r2SCAN on HSE06 geometries predicts that hydrogen at an interstitial site next to substitutional sulfur in Si (charge 0, spin 1/2, about C3v symmetry, nucleus: Si with 4 Si at 2.36 to 2.37 Å, 5.91 Å from the atom with the most spin, mean of 6 alike) (remark: the cell is far too small for this state; the isotropic part lacks core polarization) has an A_iso(²⁹Si) of -15.2 MHz and an anisotropic part b of the silicon-29 hyperfine interaction (where A∥ = a + 2b) of -0.62 MHz.